{"formula": "amorphous Ga-Zn-O with Ga:Zn = 1:5", "case": "O atom (bonded to 2 Ga and 1 Zn; 3.04 Å from the defect) at an O vacancy holding two H (charge 0; as two H on metals; the missing O was bonded to 2 Ga and 1 Zn; nearest metals Ga at 1.7 Å, Zn at 1.9 Å, Ga at 2.9 Å, Zn at 3.4 Å and Zn at 3.6 Å)", "xc": "r2SCAN meta-GGA", "remark": "such values missed their lab check; a learned potential made the glass; includes a lasting rearrangement of the glass", "C_Q (e²qQ/h) of ¹⁷O [MHz]": 5.90, "asymmetry ηQ of the quadrupole coupling tensor": 0.37}
{"formula": "a-InGaZnO (In:Ga:Zn = 3:1:2)", "case": "O atom (bonded to 2 In and 2 Zn; to 1 In, 1 Ga and 2 Zn without the defect; 3.48 Å from the defect) at interstitial H (charge -1; as a hydroxyl; nearest metals In at 2.6 Å, In at 2.6 Å, Ga at 2.7 Å, Zn at 2.8 Å and In at 3.1 Å)", "xc": "r2SCAN meta-GGA", "remark": "such values missed their lab check; a learned potential made the glass; it may ionize in a larger cell; metals trap two of the electrons, and in HSE06 such forms are almost never as stable as charge +1", "C_Q (e²qQ/h) of ¹⁷O [MHz]": 3.18, "asymmetry ηQ of the quadrupole coupling tensor": 0.40}
{"formula": "glassy InGaZnO₄", "case": "O atom (bonded to 2 In and 1 Zn; 3.01 Å from the defect) at an O vacancy (charge +2; the missing O was bonded to 1 In, 1 Ga and 1 Zn; nearest metals In at 2.1 Å, Ga at 2.3 Å, Zn at 2.4 Å, In at 3.0 Å and In at 3.4 Å)", "xc": "r2SCAN meta-GGA", "remark": "such values missed their lab check; a learned potential made the glass", "C_Q (e²qQ/h) of ¹⁷O [MHz]": 4.70, "asymmetry ηQ of the quadrupole coupling tensor": 0.58}
{"formula": "amorphous In-Zn oxide (In:Zn = 1:3)", "case": "O atom (neighbours Zn at 1.90 Å (which has 4 O), Zn at 1.93 Å (4 O), In at 2.08 Å (5 O); 2.77 Å from the defect) at an O vacancy holding two H (charge 0; as two H on metals; the missing O was bonded to 1 In and 3 Zn; nearest metals Zn at 1.9 Å, Zn at 2.1 Å, Zn at 2.2 Å, In at 2.3 Å and Zn at 3.0 Å)", "xc": "LAK on r2SCAN geometries", "remark": "such values missed their lab check; a learned potential made the glass", "C_Q (e²qQ/h) of ¹⁷O [MHz]": 4.71, "asymmetry ηQ of the quadrupole coupling tensor": 0.54}
{"formula": "a-InGaZnO (In:Ga:Zn = 4:1:1)", "case": "O atom (bonded to 3 In at 2.05 to 2.15 Å), quenched structure 4, no defects", "xc": "r2SCAN meta-GGA", "remark": "such values missed their lab check; a learned potential made the glass; the sign means little, as η is near 1", "C_Q (e²qQ/h) of ¹⁷O [MHz]": 5.43, "asymmetry ηQ of the quadrupole coupling tensor": 0.96}
{"formula": "amorphous In-Ga-Zn oxide (In:Ga:Zn = 2:1:2)", "case": "O atom (bonded to 3 In and 1 Ga at 1.84 to 2.50 Å), defect-free, quenched sample 3", "xc": "HSE06 on r2SCAN geometries", "remark": "such values missed their lab check; a learned potential made the glass", "C_Q (e²qQ/h) of ¹⁷O [MHz]": -4.69}
{"formula": "a-InGaZnO (In:Ga:Zn = 3:1:1)", "case": "O atom (bonded to 2 In and 1 Ga; 3.35 Å from the defect) at an O vacancy (charge +2; the missing O was bonded to 3 In; nearest metals In at 2.6 Å, In at 2.6 Å, In at 2.7 Å, In at 3.1 Å and In at 3.5 Å)", "xc": "r2SCAN meta-GGA", "remark": "such values missed their lab check; a learned potential made the glass", "C_Q (e²qQ/h) of ¹⁷O [MHz]": 5.55, "asymmetry ηQ of the quadrupole coupling tensor": 0.49}
{"formula": "amorphous In-Zn-O with In:Zn = 1:2", "case": "O atom (bonded to 4 Zn; 3.41 Å from the defect) at interstitial H (charge +1; as a hydroxyl; nearest metals Zn at 2.4 Å, Zn at 2.6 Å, Zn at 2.6 Å, In at 2.7 Å and In at 2.8 Å)", "xc": "HSE06 on r2SCAN geometries", "remark": "such values missed their lab check; a learned potential made the glass", "C_Q (e²qQ/h) of ¹⁷O [MHz]": 3.00}
{"formula": "a-InGaZnO (In:Ga:Zn = 1:1:4)", "case": "O atom (neighbours In at 2.05 Å (which has 4 O), In at 2.25 Å (6 O), In at 2.27 Å (6 O), Zn at 2.28 Å (4 O); 1.96 Å from the defect) at an O vacancy (charge +2; the missing O was bonded to 1 In and 3 Zn; nearest metals Zn at 1.9 Å, Zn at 2.1 Å, In at 2.2 Å, Zn at 2.5 Å and Zn at 3.6 Å)", "xc": "r2SCAN meta-GGA", "remark": "such values missed their lab check; a learned potential made the glass", "C_Q (e²qQ/h) of ¹⁷O [MHz]": 2.66, "asymmetry ηQ of the quadrupole coupling tensor": 0.70}
{"formula": "glassy Ga₂O₃", "case": "O atom (bonded to 3 Ga at 1.88 to 1.99 Å), quenched structure 4, no defects", "xc": "LAK on r2SCAN geometries", "remark": "such values missed their lab check; a learned potential made the glass", "C_Q (e²qQ/h) of ¹⁷O [MHz]": -5.10}
{"formula": "amorphous In-Ga-Zn oxide (In:Ga:Zn = 1:1:2)", "case": "O atom (bonded to 1 In, 1 Ga and 1 Zn at 1.81 to 2.06 Å), defect-free, quenched sample 1", "xc": "HSE06 on r2SCAN geometries", "remark": "such values missed their lab check; a learned potential made the glass; the sign means little, as η is near 1", "C_Q (e²qQ/h) of ¹⁷O [MHz]": -5.04}
{"formula": "a-InGaZnO (In:Ga:Zn = 3:2:1)", "case": "O atom (bonded to 2 In and 1 Zn; 3.25 Å from the defect) at an O vacancy (charge 0; the missing O was bonded to 2 In and 2 Ga; nearest metals In at 2.1 Å, In at 2.1 Å, Ga at 2.1 Å, Ga at 2.4 Å and In at 3.5 Å)", "xc": "r2SCAN meta-GGA", "remark": "such values missed their lab check; a learned potential made the glass", "C_Q (e²qQ/h) of ¹⁷O [MHz]": 4.16, "asymmetry ηQ of the quadrupole coupling tensor": 0.40}
{"formula": "a-InGaZnO (In:Ga:Zn = 2:1:1)", "case": "O atom (bonded to 2 In and 2 Zn at 1.90 to 2.21 Å), quenched structure 5, no defects", "xc": "HSE06 on r2SCAN geometries", "remark": "such values missed their lab check; a learned potential made the glass", "C_Q (e²qQ/h) of ¹⁷O [MHz]": -1.01}
{"formula": "amorphous In-Ga-O with In:Ga = 1:1", "case": "O atom (bonded to 3 In and 1 Ga; 3.12 Å from the defect) at interstitial H (charge -1; as a hydroxyl; nearest metals In at 2.4 Å, In at 2.5 Å, Ga at 2.8 Å, In at 2.9 Å and In at 3.0 Å)", "xc": "r2SCAN meta-GGA", "remark": "such values missed their lab check; a learned potential made the glass; it may ionize in a larger cell; metals trap two of the electrons, and in HSE06 such forms are almost never as stable as charge +1; includes a lasting rearrangement of the glass", "C_Q (e²qQ/h) of ¹⁷O [MHz]": 2.29, "asymmetry ηQ of the quadrupole coupling tensor": 0.50}
{"formula": "amorphous Ga-Zn-O with Ga:Zn = 1:2", "case": "O atom (bonded to 2 Ga and 2 Zn at 1.86 to 2.15 Å), quenched structure 1, no defects", "xc": "HSE06 on r2SCAN geometries", "remark": "such values missed their lab check; a learned potential made the glass; the sign means little, as η is near 1", "C_Q (e²qQ/h) of ¹⁷O [MHz]": -2.17}
{"formula": "a-InGaZnO (In:Ga:Zn = 1:3:2)", "case": "O atom (bonded to 1 In and 2 Ga at 1.79 to 2.04 Å), quenched structure 5, no defects", "xc": "LAK on r2SCAN geometries", "remark": "such values missed their lab check; a learned potential made the glass", "C_Q (e²qQ/h) of ¹⁷O [MHz]": 3.95}
{"formula": "amorphous In-Ga oxide (In:Ga = 3:1)", "case": "O atom (bonded to 2 In and 1 Ga at 1.85 to 2.14 Å), defect-free, quenched sample 2", "xc": "HSE06 on r2SCAN geometries", "remark": "such values missed their lab check; a learned potential made the glass", "C_Q (e²qQ/h) of ¹⁷O [MHz]": 3.98}
{"formula": "a-InGaZnO (In:Ga:Zn = 2:3:1)", "case": "O atom (bonded to 3 In and 1 Ga; to 2 In and 1 Ga without the defect; 2.85 Å from the defect) at an O vacancy (charge 0; the missing O was bonded to 1 In and 2 Ga; nearest metals In at 1.4 Å, Ga at 2.0 Å, Ga at 2.5 Å, Zn at 3.5 Å and Ga at 3.5 Å)", "xc": "r2SCAN meta-GGA", "remark": "such values missed their lab check; a learned potential made the glass", "C_Q (e²qQ/h) of ¹⁷O [MHz]": 4.63, "asymmetry ηQ of the quadrupole coupling tensor": 0.30}
{"formula": "a-InGaZnO (In:Ga:Zn = 10:1:1)", "case": "O atom (bonded to 3 In; to 3 In and 1 Zn without the defect; 3.06 Å from the defect) at interstitial H (charge +1; as a hydroxyl; nearest metals In at 2.6 Å, In at 2.6 Å, In at 3.0 Å, In at 3.1 Å and In at 3.2 Å)", "xc": "LAK on r2SCAN geometries", "remark": "such values missed their lab check; a learned potential made the glass; includes a lasting rearrangement of the glass", "C_Q (e²qQ/h) of ¹⁷O [MHz]": 2.65}
{"formula": "a-InGaZnO (In:Ga:Zn = 4:2:3)", "case": "O atom (bonded to 4 In; 2.84 Å from the defect) at interstitial H (charge +1; as a hydroxyl; nearest metals Zn at 2.2 Å, Zn at 2.6 Å, In at 2.6 Å, In at 2.7 Å and In at 2.8 Å)", "xc": "r2SCAN meta-GGA", "remark": "such values missed their lab check; a learned potential made the glass", "C_Q (e²qQ/h) of ¹⁷O [MHz]": -1.96, "asymmetry ηQ of the quadrupole coupling tensor": 0.64}
{"formula": "a-InGaZnO (In:Ga:Zn = 5:1:6)", "case": "O atom (bonded to 3 In and 1 Zn; 2.79 Å from the defect) at interstitial H (charge -1; as H on metal; nearest metals Zn at 1.7 Å, Zn at 1.7 Å, Ga at 2.8 Å, Zn at 3.0 Å and In at 3.1 Å)", "xc": "r2SCAN meta-GGA", "remark": "such values missed their lab check; a learned potential made the glass; usually not the lowest form at this charge", "C_Q (e²qQ/h) of ¹⁷O [MHz]": 1.21, "asymmetry ηQ of the quadrupole coupling tensor": 0.81}
{"formula": "amorphous In-Zn-O with In:Zn = 1:1", "case": "O atom (bonded to 2 In and 2 Zn; 3.89 Å from the defect) at an O vacancy holding two H (charge 0; as two H on metals; the missing O was bonded to 4 In; nearest metals In at 2.1 Å, In at 2.2 Å, In at 2.2 Å, In at 2.3 Å and Zn at 3.5 Å)", "xc": "HSE06 on r2SCAN geometries", "remark": "such values missed their lab check; a learned potential made the glass", "C_Q (e²qQ/h) of ¹⁷O [MHz]": 1.93}
{"formula": "a-InGaZnO (In:Ga:Zn = 2:2:1)", "case": "O atom (bonded to 1 In, 1 Ga and 2 Zn at 1.96 to 2.26 Å), quenched structure 4, no defects", "xc": "LAK on r2SCAN geometries", "remark": "such values missed their lab check; a learned potential made the glass", "C_Q (e²qQ/h) of ¹⁷O [MHz]": 1.40}
{"formula": "a-InGaZnO (In:Ga:Zn = 1:4:1)", "case": "O atom (bonded to 3 Ga; 2.81 Å from the defect) at interstitial H (charge -1; as H on metal; nearest metals Ga at 1.6 Å, Ga at 2.9 Å, Ga at 3.1 Å, In at 3.2 Å and In at 3.2 Å)", "xc": "LAK on r2SCAN geometries", "remark": "such values missed their lab check; a learned potential made the glass; usually not the lowest form at this charge; includes a lasting rearrangement of the glass; the sign means little, as η is near 1", "C_Q (e²qQ/h) of ¹⁷O [MHz]": -4.75}